Crystal	Space group	Case	Theory	Remark	Result
alpha-cristobalite SiO2 (101) surface carrying 4.9 × 10¹⁴ single silanols/cm²	-	band of the O-H stretch of hydrogen-bonded OH bonded to Si (one mode per cell) at the reacting site after the step O-H* + Hf(NEt2)4 → O-Hf(NEt2)3* + HNEt2, 1.6 nm² per periodic cell	GGA-PBEsol	such values missed their lab check in r2SCAN+rVV10; the product may have lower forms	harmonic frequency 2027 cm⁻¹
bare β-Ga2O3(010)	-	band of the rock of CH3 bonded to Si (mixed with the antisymmetric Si-C stretch of CH3 bonded to Si; the 3rd highest in wavenumber of 3 such; 2 modes per cell) at the reacting site after the step SiMe3(NMe2) → SiMe3* + NMe2*, 1.4 nm² cell	GGA-PBEsol	such values missed their lab check in r2SCAN+rVV10; the product may have lower forms	intensity-weighted band centre (harmonic) 650 cm⁻¹
wurtzite GaN	P63mc	B on Ga's site next to Fe on Ga's site, charge 0, C1 symmetry, local vibrational mode: the highest of 7	RPBE at r²SCAN's lattice	may lie within the host's longitudinal optical band	harmonic vibrational frequency 757 cm⁻¹
H/Si(100)-(2×1) at 1 ML coverage (one H on each dimerized Si)	-	band of the bend of SiH bonded to three Si (the lower in wavenumber of 2 such; 7 modes per cell) at the reacting site after the step Si-H* + Ir(acac)3 → Si-Ir(acac)2* + Hacac, 1.2 nm² per periodic cell	GGA-PBEsol	the product may have lower forms	intensity-weighted band centre (harmonic) 569 cm⁻¹
hexagonal La2O3	-	(F_O + N_O) complex, charge -2, at a 6-fold site of O and a 4-fold site of O, C1 symmetry, local vibrational mode: the only one	RPBE at r²SCAN's lattice	its lab check passed, but had no case like this; may lie within the host's longitudinal optical band	vibrational wavenumber in the harmonic approximation using a cell with 70 sites and a single k point 583 cm⁻¹
4H-SiC	P63mc	Si on C's site next to a vacancy of C, 4H polytype, charge -1, C1 symmetry, local vibrational mode: the highest of 2, mainly a stretch of Si-Si, in a phonon gap	r2SCAN meta-GGA	its lab check passed, but had no case like this	harmonic vibrational frequency 658 cm⁻¹; ω_harm (defect ²⁸Si → ³⁰Si) 648 cm⁻¹; harmonic wavenumber with ³⁰Si in place of ²⁸Si at one Si 2.16 Å from the defect's Si 653 cm⁻¹
ferroelectric orthorhombic HfO2	-	(C_O + Mg_Hf) complex, charge +2, at a 3-fold site of O, C1 symmetry, local vibrational mode: the 3rd highest of 3	HSE06 at r²SCAN's lattice	its lab check passed, but had no case like this; may lie within the host's longitudinal optical band	harmonic vibrational frequency 820 cm⁻¹
AlN(10-10), with one OH on each top Al and one H on each top N	-	band of the Al-O stretch of OH bonded to Al (mixed with the motion of the slab's own bonds; 2 modes per cell) at the reacting site after the step O-H* + SiMe3(NMe2) → O-SiMe3* + HNMe2, 0.9 nm² cell	rev-vdW-DF2	the product may have lower forms	intensity-weighted band centre (harmonic) 756 cm⁻¹
β-Si3N4(0001) surface terminated with 6.0 NH2 and 6.0 NH per nm²	-	band of the N-C stretch of CH2 bonded to C and N (mixed with the C-C stretch of CH3 bonded to C; rock of CH3 bonded to C; the lower in wavenumber of 2 such; one mode per cell) at the reacting site before the step N-Hf(NH2)(NEtMe)2* + NH3 → N-Hf(NH2)2(NEtMe)* + HNEtMe (earlier: Hf(NEtMe)4 binds at N-H and loses NEtMe as HNEtMe, then NH3 replaces the grafted group's NEtMe with NH2, releasing HNEtMe), 1.5 nm² per periodic cell	GGA-PBEsol	such values missed their lab check in r2SCAN+rVV10	harmonic frequency 875 cm⁻¹
Ir(111), with a quarter layer of O in fcc hollows (2×2)	-	band of the antisymmetric C-H stretch of CH3 bonded to C (2 modes per cell) at the reacting site after the step Ru(EtCp)2 → C14H17Ru* + H* (Ru(EtCp)2 dissociates at a C-H bond of an ethyl's CH3), 1.0 nm² cell	GGA-PBEsol	such values missed their lab check in r2SCAN+rVV10; the product may have lower forms	intensity-weighted band centre (harmonic) 3021 cm⁻¹
B4 ZnO	-	(F_O + N_O) complex, charge +1, Cs symmetry, local vibrational mode: the only one	PBEsol at r²SCAN's lattice	its lab check passed, but had no case like this	harmonic vibrational frequency 631 cm⁻¹
2×1-reconstructed (001) face of Si0.25Ge0.75 otherwise covered with hydrogen	-	band of the rock of BH2 bonded to two Si (mixed with the twist of BH2 bonded to two Si; one mode per cell) at the reacting site after the step B2H6(g) → BH3* + BH3(g) (at the two atoms of one dimer (bare Si and bare Si)), 2.5 nm² per periodic cell	rev-vdW-DF2	the product may have lower forms	harmonic frequency 565 cm⁻¹
a-InGaZnO4 (6.9 OH/nm²)	-	band of the bend of OH bonded to two Zn (mixed with the Mo-O stretch of O bonded to Ga and Mo; one mode per cell) at the reacting site before the step O-H* + O-MoO2Cl* → (O)2MoO2* + HCl (earlier: MoO2Cl2 binds at O-H and loses Cl as HCl), 1.2 nm² per periodic cell	rev-vdW-DF2	such values missed their lab check in r2SCAN+rVV10; one small patch, and a learned potential made the glass	harmonic frequency 788 cm⁻¹
clean Al(111) surface	-	band of the Al-F stretch of F bonded to Al and Mo (mixed with the Mo-F stretch of F bonded to Mo; the higher in wavenumber of 2 such; one mode per cell) at the reacting site after the step MoF6 → MoF5* + F*, 1.1 nm² per periodic cell	r²SCAN+rVV10	such values missed their lab check in r2SCAN+rVV10; the product may have lower forms	harmonic frequency 594 cm⁻¹
quartz-type GeO2	-	(N_O + P_Ge) complex, charge 0, C1 symmetry, local vibrational mode: the 2nd highest of 7	RPBE at r²SCAN's lattice	its lab check passed, but had no case like this; may lie within the host's longitudinal optical band	harmonic vibrational frequency 951 cm⁻¹
clean Ru(0001) surface	-	band of the antisymmetric C-H stretch of CH3 bonded to Pt (6 modes per cell) at the reacting site after the step Pt(MeCp)Me3 → C9H15Pt* + H* (Pt(MeCp)Me3 dissociates at a C-H bond of the ring's methyl), 1.0 nm² per periodic cell	GGA-PBEsol	such values missed their lab check in r2SCAN+rVV10; the product may have lower forms	intensity-weighted band centre (harmonic) 3050 cm⁻¹
ordered Hf0.5Zr0.5O2	#7	(F_O + Si_Hf) complex, polar orthorhombic phase, Hf and Zr in alternate (001) planes, charge +1, at a 3-fold site of O, C1 symmetry, local vibrational mode: the 2nd highest of 3, mainly a stretch of O-Si	RPBE at r²SCAN's lattice	its lab check passed, but had no case like this	harmonic vibrational frequency 906 cm⁻¹
diamond-cubic Ge	#227	(In_Ge + Li_i) complex, at the measured lattice, charge 0, C3v symmetry, local vibrational mode: the 2nd highest of 2, 2-fold degenerate	GGA-PBEsol	-	vibrational wavenumber in the harmonic approximation using a cell with 64 sites and a single k point 337 cm⁻¹
hydroxylated α-Al2O3(0001), with 15.3 bridging OH per nm²	-	band of the C-O stretch of CO bonded to Ru (the higher in wavenumber of 2 such; one mode per cell) at the reacting site after the step Ru(chd)(CO)3 → Ru(chd)(CO)2* + CO (chd = 1,3-cyclohexadiene), 1.4 nm² cell	r²SCAN+rVV10	such values missed their lab check in r2SCAN+rVV10; the product may have lower forms	harmonic frequency 2023 cm⁻¹; harmonic frequency of the deuterated isotopologue (D replacing H) 2022 cm⁻¹
2H-WS2	P63/mmc	N on S's site next to Ta on W's site, 2H polytype, at the measured lattice, charge 0, Cs symmetry, local vibrational mode: the highest of 4	HSE06 hybrid DFT	-	harmonic vibrational frequency 645 cm⁻¹
2H-WSe2	-	(Nb_W + H_i) complex, 2H polytype, at the measured lattice, charge 0, C2v symmetry, local vibrational mode: the highest of 4	r2SCAN meta-GGA	-	harmonic vibrational frequency 1401 cm⁻¹; harmonic frequency with the defect's H replaced by D 993 cm⁻¹
clean Co(0001) surface	-	band of the skeletal bend at C bonded to two C, Co and N (the 3rd highest in wavenumber of 3 such; one mode per cell) at the reacting site after the step aniline → NHPh* + H* (aniline dissociates at a bond to H), 0.8 nm² per periodic cell	r²SCAN+rVV10	such values missed their lab check in r2SCAN+rVV10; the product may have lower forms	harmonic frequency 469 cm⁻¹; harmonic frequency of the deuterated isotopologue (D replacing H) 420 cm⁻¹
hydroxylated monoclinic ZrO2(001), with 7.5 bridging OH per nm²	-	band of the bend of OH bonded to two Zr (the highest in wavenumber of 4 such; one mode per cell) at the reacting site after the step O-H* + HfCl4 → O-HfCl3* + HCl, 1.1 nm² cell	GGA-PBEsol	such values missed their lab check in r2SCAN+rVV10; the product may have lower forms	harmonic frequency 1172 cm⁻¹
clean Mo(110) surface	-	band of the symmetric Mo-Cl stretch of Cl bonded to two Mo (one mode per cell) at the reacting site after the step MoCl5 → MoCl4* + Cl*, 1.1 nm² per periodic cell	r²SCAN+rVV10	such values missed their lab check in r2SCAN+rVV10; the product may have lower forms	harmonic frequency 308 cm⁻¹